amorphous InGaZnO4 (cooled at 3 K/ps), In atom (bonded to 5 O and 1 H; to 6 O without the defect; 1.92 Å from the defect) at an O vacancy holding one H (charge +1; as H on metal; the missing O was bonded to 3 In and 1 Zn; nearest metals Zn at 2.0 Å, In at 2.0 Å, In at 2.7 Å, In at 3.1 Å and Ga at 3.3 Å) / r2SCAN (remark: such values missed their lab check, which had only other elements; a learned potential made the glass) / C_Q (e²qQ/h) of ¹¹⁵In: -188 MHz / quadrupolar asymmetry parameter η$_{Q}$: 0.44